| compound | symmetry | functional | magnetic moment [μB per atom] |
|---|---|---|---|
| LuSI | Pmmn | r²SCAN+D4 | 0.00 |
| La5Ge3C | P63/mcm | r²SCAN+rVV10 | 0.00 |
| calcium technetium hydride (CaTcH8) | I4mm | DFT-r2SCAN | 0.00 |
| barium gold arsenide (BaAuAs) | Cmcm | r²SCAN+rVV10 | 0.00 |
| KSbCl4 | P2/c | r²SCAN+rVV10 | 0.00 |
| ScO(HCO2) | Pmm2 | DFT-r2SCAN | 0.00 |
| lithium silver aluminum fluoride (LiAg2AlF6) | Fm-3m | DFT-r2SCAN | 0.00 |
| Ba-Pd-Be compound BaPd3Be2 | P6/mmm | DFT-r2SCAN | 0.00 |
| Pt-Cu-Al compound PtCu3Al8 | Pm-3m | DFT-r2SCAN | 0.00 |
| Nb2AsN | P63/mmc | DFT-r2SCAN | 0.00 |
| strontium rhodium germanide (SrRhGe) | P4/nmm | r²SCAN+rVV10 | 0.00 |
| scandium silver antimonide (ScAgSb2) | P4/nmm | DFT-PBEsol | 0.00 |